Calculated properties

r2SCAN+rVV10 gives Zn2InPSe2 (space group Imm2) a bulk modulus of 67 GPa.

DFT (r2SCAN) predicts that NiAs-type NiTe (space group P63/mmc) has a root-mean-square Fermi velocity of 5.06 10⁵ m/s, a plasma frequency along a of 4.67 eV, a plasma frequency along b of 4.67 eV and a plasma frequency along c of 4.96 eV.

As measured, HgS (F-43m) has a formation enthalpy of -53.6 kJ/mol (metacinnabar, 298.15 K). r2SCAN+rVV10 predicts that β-HgS has a formation energy of -0.20 eV/atom.

hybrid DFT (HSE06) predicts that LiNbIrGa (space group F-43m) has a calculated band gap of 1.00 eV.

DFT (r2SCAN) predicts that Ta₉MnFe₁₀Sb₁₀ (space group P-4m2) (remark: the magnetic order is undecided) has a magnetic moment of 0.07 μB/atom.

DFT (r2SCAN) gives Hf₂Pt₂InAs (space group I-42d) a volume of 20.4 Å³/atom.

DFT (r2SCAN) predicts that V₂Mn₅Co₂Ga₃ (space group I-4m2) has a magnetic moment of 0.14 μB/atom.

hybrid DFT (HSE06) gives RbCrVO3F3 (space group P21/m) a volume of 14.3 Å³/atom.

DFT (r2SCAN) predicts that BeScAlTiO₆ (space group Pna2₁) has a shear modulus of 77 GPa and a Young's modulus of 201 GPa.

DFT (r2SCAN) predicts that the (001) face of BaNiO₃ (space group Pnma) (ISPIN = 1) has a surface energy of 0.69 J/m2.

DFT (r2SCAN) gives ordered Ba₀.₃₇₅Sr₀.₁₂₅Ca₀.₅ (space group Im-3m) a resistivity times mean free path of 60.8 10⁻¹⁶ Ω m², a resistivity times mean free path, along the best axis of 60.8 10⁻¹⁶ Ω m², a resistivity times mean free path, along the worst axis of 60.8 10⁻¹⁶ Ω m² and a root-mean-square Fermi velocity of 3.36 10⁵ m/s.

r2SCAN+rVV10 predicts that the (100) face of KLaP₂Se₆ (space group P2₁/c) has a surface energy of 0.19 J/m2.